compound, space group, theory, Sr 4d contribution to N(EF) in states per eV per Sr atom, Zn 3d contribution to N(EF) in states per eV per Zn atom, Sn 5s contribution to N(EF) in states per eV per Sn atom, Sn 5p contribution to N(EF) in states per eV per Sn atom
Sr4ZnSn8, Pmm2, DFT (r2SCAN), 0.36, 0.010, 0.030, 0.45